corundum (Al2O3), N atom occupying an O lattice site neighboring the Al vacancy (N_O–V_Al), charge -1, spin 1/2, about C1 symmetry, nucleus: N with 1 O at 1.42 Å and 2 Al at 2.00 to 2.01 Å, part of the defect and with the most spin
functional: hybrid DFT (HSE06)
l = 1 component of the spin population in the atom's PAW sphere: 0.566 electrons

amorphous mixed oxide of indium, gallium and zinc in the atomic proportions 1:4:1, O atom (bonded to 3 Ga; 3.67 Å from the defect) at interstitial H (charge -1; as a hydroxyl; nearest metals Ga at 2.4 Å, Ga at 2.4 Å, Ga at 2.4 Å, Ga at 2.5 Å and Ga at 2.8 Å)
functional: DFT (r2SCAN)
remark: not checked against measurements; a learned potential made the glass; it may ionize in a larger cell; metals trap two of the electrons, and in HSE06 such forms are almost never as stable as charge +1; without the cell's charged background, about 0.2 eV higher per unit of positive charge; with the core hole its sign may differ
initial-state O 1s core-level shift (CLS) from the mean O binding energy in the defect-free film: 0.26 eV
initial-state oxygen 1s core-electron binding energy minus that of the same atom without the defect: 0.15 eV

O vacancy near the amorphous Al2O3/amorphous InGaZnO4 interface, 2.0 Å into the amorphous Al2O3 from interface 2, total charge +1, reaction: H in the O vacancy → the vacancy + H on a nearby anion
functional: hybrid DFT (HSE06)
remark: one path at one site in one model; an end point may not be fully relaxed; not checked against measurements
forward activation energy: 2.69 eV
Ea,rev: 0.58 eV
energy difference between final and initial states, E_f − Ei: 2.11 eV

baddeleyite-type HfO2, C atom occupying a Hf lattice site (C_Hf), uncharged, C shifted off its lattice site, akin to an interstitial next to a vacancy, 1E20 defects per cm³
functional: r²SCAN + T-matrix and Boltzmann transport
remark: this method missed its lab check; the host's anharmonic force constants fit less well than usual
average phonon-defect scattering rate at 1.5 THz due to force-constant changes only: 16 ns⁻¹
average phonon-defect scattering rate at 2 THz due to force-constant changes only: 62 ns⁻¹
average phonon-defect scattering rate at 3 THz due to force-constant changes only: 120 ns⁻¹
average phonon-defect scattering rate at 4 THz due to force-constant changes only: 110 ns⁻¹
average phonon-defect scattering rate at 6 THz due to force-constant changes only: 130 ns⁻¹
average phonon-defect scattering rate at 8 THz due to force-constant changes only: 140 ns⁻¹

Σ49 (853)[-111] symmetric tilt grain boundary in fcc Cu
functional: RPBE
remark: not checked against measurements
W_sep: 1.90 J m-2

clean Ru(0001) vs. hydroxylated m-ZrO2(-111) with 4.5 bridging OH/nm², initial uptake of tricarbonyl(trimethylenemethane)ruthenium after the inhibitor aniline (100 Pa; a layer with a one-molecule gap in each cell wherever it stays), 10 Pa precursor partial pressure
functional: transition-state theory on optB88-vdW//r²SCAN+rVV10 (no better than guessing on published processes)
remark: r2SCAN+rVV10 missed its lab check on sticking probabilities; first steps on ideal surfaces, not a film's selectivity; the limits are for a further step that takes 1 s or no time; this approach missed its lab check on selectivity; uptake on Ru(0001) may be too high
lower bound on the base-10 logarithm of the uptake rate on Ru(0001) relative to ZrO2 at 150 °C: 0.0
upper limit of the log10 uptake-rate ratio Ru(0001)/ZrO2 at 150 °C: 12.8

underdense amorphous InGaZnO4 of density 4.75 g/cm³, O atom (bonded to 2 In and 1 Ga; 3.01 Å from the defect) at an O vacancy holding one H (charge +1; as H on metal; the missing O was bonded to 3 In; nearest metals In at 2.2 Å, In at 2.2 Å, In at 3.0 Å, Zn at 3.2 Å and In at 3.7 Å)
functional: LAK on r²SCAN geometries
remark: such values missed their lab check; a learned potential made the glass
¹⁷O C_Q: 4.60 MHz

the gas-phase dissociation MoOClBr⁺ → MoClBr⁺ + O
functional: ωB97M-V//ωB97X-D3(BJ)
remark: not checked against measurements
0 K dissociation energy: 5.89 eV